Calculated properties

| Compound | Symmetry | Case | Method | Remark | Net magnetic moment [μB per atom] |
|---|---|---|---|---|---|
| La₂MnZnAs₂S₂ | P4̄m2 | -0.5% (100) biaxial strain | MVS | - | 0.00 |
| IrRh2Fe3Pt2 | Fmmm | - | MGGAC | - | 1.43 |
| Rh2Co | C2/m | -1.5% uniaxial strain along [010] | DFT-PBEsol | doubtful | 0.81 |
| TiMnAs | P6̄2m | parallel spin configuration | DFT (LDA) | - | 0.11 |
| TiCo₃B₂ | P6/mmm | - | DFT-r2SCAN | - | 0.07 |
| CoPt₂Pd | P4/mmm | constrained to the CoPt₂Ni lattice | DFT-r2SCAN | - | 0.79 |
| LaNi2S4 | I41/a | spins alternating (110) planes | DFT-PBEsol | doubtful | 0.09 |
| C₁₂H₂₀CoN₂O₁₂ | C2/m | at 2 GPa | vdW-DF-C09 | - | 0.06 |